First-principles data

When Cu2AgIr [P2/m] is calculated with PBEsol, the Poisson's ratio (Hill average) is 0.351, the longitudinal speed of sound in a polycrystal is 4.660 km/s, the transverse speed of sound in a polycrystal is 2.234 km/s and the elastic Debye temperature is 314.2 K.
When Al3CuIr [I4mm] is calculated with optB88-vdW, the density of states within about 0.2 eV of the Fermi level is 0.371 states/eV per atom.